Simulation summary

Sc3Au4Zn [P4/mmm, tetragonal] | DFT (r2SCAN) | formation energy from the elements -0.7 eV/atom
MgPt2AuO6 [Cmmm, orthorhombic] | DFT (r2SCAN) | N(E_F) including spin-orbit coupling 0.26 per eV per atom
Tl3RhPa2Se6 [C2/m, monoclinic] | r2SCAN+rVV10 | orbital-resolved DOS at E_F for Tl 6s (eV⁻¹ per Tl atom) 0.026 | orbital-resolved DOS at E_F for Tl 6p (eV⁻¹ per Tl atom) 0.21 | orbital-resolved DOS at E_F for Rh 4d (eV⁻¹ per Rh atom) 0.76 | orbital-resolved DOS at E_F for Pa 6d (eV⁻¹ per Pa atom) 0.27 | orbital-resolved DOS at E_F for Pa 5f (eV⁻¹ per Pa atom) 0.91 | orbital-resolved DOS at E_F for Se 4p (eV⁻¹ per Se atom) 0.082
Cr9FeB6 [I4/m, tetragonal] | DFT (r2SCAN) | Cr 3d orbital occupancy per atom 5.1 | chromium 3d band centre (filled states only, Fermi level at zero) -2.74 eV | Fe 3d orbital occupancy per atom 6.7 | iron 3d band centre (filled states only, Fermi level at zero) -2.99 eV | B 2p orbital occupancy per atom 2.6 | boron 2p band centre (filled states only, Fermi level at zero) -4.46 eV
Mo2CrSi [P4_2/mmc, tetragonal] | DFT (r2SCAN) (remark: With all its spins parallel, the crystal lies 177 meV per spin above this order in r2SCAN, which is far less than in the model. So its spins don't follow the model, and none of these values can be relied on) | ⟨μ_spin(Cr)⟩ including induced moments 1.74 μ_B
Sr3V5O12 [I41/acd] | r2SCAN+U | formation energy from the elements -2.8 eV/atom
Sc2Se2S [C2/m] | DFT (r2SCAN) | avg. Bader vol. (Sc) 10.6 Å^3 | avg. Bader vol. (Se) 32.6 Å^3 | avg. Bader vol. (S) 32.2 Å^3
RbPb2InCl8 [P2/m, monoclinic] | r2SCAN+rVV10 | avg. Bader vol. (Rb) 26.8 Å^3 | avg. Bader vol. (Pb) 25.3 Å^3 | avg. Bader vol. (In) 13.8 Å^3 | avg. Bader vol. (Cl) 33.3 Å^3
Sc2MgNi2 [Immm] | DFT (r2SCAN) | avg. Bader vol. (Sc) 12.4 Å^3 | avg. Bader vol. (Mg) 6.9 Å^3 | avg. Bader vol. (Ni) 26.5 Å^3
Pd4Cu5Sb [P-1, triclinic] | DFT (r2SCAN) | shortest Pd–Cu bond length 2.59 angstrom | shortest Cu–Cu distance 2.60 angstrom | shortest Pd–Sb bond length 2.63 angstrom
Ba2Ir2Ga5 [P4/mmm, tetragonal] | DFT (r2SCAN) | interband imaginary permittivity ε″ at 0.5 eV 8.1 | interband imaginary permittivity ε″ at 0.75 eV 3.5 | interband imaginary permittivity ε″ at 1 eV 4.5 | interband imaginary permittivity ε″ at 1.25 eV 8.1 | interband imaginary permittivity ε″ at 1.5 eV 9.4 | interband imaginary permittivity ε″ at 2 eV 11
MgCdIn2Cl6 [P4mm] | r2SCAN+rVV10 | ⟨q_Bader⟩(Mg) 1.75 e | ⟨q_Bader⟩(Cd) 1.25 e | ⟨q_Bader⟩(In) 0.83 e | ⟨q_Bader⟩(Cl) -0.78 e
Hg5Te4S [R3m] | r2SCAN+rVV10 | shear modulus of elasticity 12.0 GPa | E 33.0 GPa | Poisson ratio 0.38 | theoretical density 7.81 g/cm^3 | B 44.9 GPa | elastic anisotropy index Aᵁ 2.0
CoNi2Sn4 [C2/m, monoclinic] | DFT (r2SCAN) | zz component of the Co electric-field-gradient tensor in its principal axis system -1.80 ×10²¹ V/m² | asymmetry parameter of the electric field gradient at Co 0.42 | magnitude of the Co quadrupole coupling constant 18.3 MHz | highest ν_NQR(Co) 3.84 MHz | zz component of the Ni electric-field-gradient tensor in its principal axis system 2.81 ×10²¹ V/m² | asymmetry parameter of the electric field gradient at Ni 0.06
Rb (rubidium) [Im-3m, cubic] | DFT (r2SCAN) | interband imaginary permittivity ε″ at 3 eV 0.10 | interband imaginary permittivity ε″ at 5 eV 0.14
ZrRh2Cu [Fm-3m, cubic] | DFT (r2SCAN) | formation energy from the elements -0.6 eV/atom
CoPdTe4 [P2/m, monoclinic] | r2SCAN+rVV10 (remark: metallic, and in good metals electrons carry most of the heat) | ratio of bulk to shear moduli (K/G) 2.09 | v_l 3.40 km s⁻¹ | v_t 1.84 km s⁻¹ | Debye velocity 2.05 km s⁻¹ | Debye temperature (Θ_D) 213 K | minimum lattice thermal conductivity κ_min 0.48 W/mK
La2Pd2SbAs [P-6m2, hexagonal] | DFT (r2SCAN) | formation energy from the elements -1.3 eV/atom
Ba2PdAl7 [P-4m2, tetragonal] | DFT (r2SCAN) | interband imaginary permittivity ε″ at 0.5 eV 48 | interband imaginary permittivity ε″ at 0.75 eV 38 | interband imaginary permittivity ε″ at 1 eV 25 | interband imaginary permittivity ε″ at 1.25 eV 19 | interband imaginary permittivity ε″ at 1.5 eV 22 | interband imaginary permittivity ε″ at 2 eV 26
Ca2BiFeO6 [C2/m, monoclinic] | r2SCAN+U | electron density-of-states effective mass 0.73 mₑ | 300 K effective density of conduction-band states N_C 1.6e+19 cm⁻³ | energy separation to the next conduction band of the same spin 1.18 eV | hole eff. mass 1.1 mₑ | hole density-of-states effective mass 2.3 mₑ | N_V (300 K) 8.8e+19 cm⁻³
Sc3ZrAg2 [P4/mmm, tetragonal] | DFT (r2SCAN) | DOS(E_F) 0.87 per eV per atom
La2Al17 [R-3m, rhombohedral] | DFT (r2SCAN) | formation energy from the elements -0.2 eV/atom
Pt9InSn2 [P4/mmm, tetragonal] | DFT (r2SCAN) | unscreened intraband plasma energy 2.47 eV | energy of the lowest plasmon mode 19.86 eV | α_s (opaque sample) 40 % | T_vis of a 10 nm film 10 % | width of the energy range where the principal components of Re ε differ in sign 0.00 eV | mean imaginary part of the interband dielectric function from 800 to 2500 nm 27
MgZr2Zn3 [P4/mmm] | DFT (r2SCAN) | DOS(E_F) 0.58 per eV per atom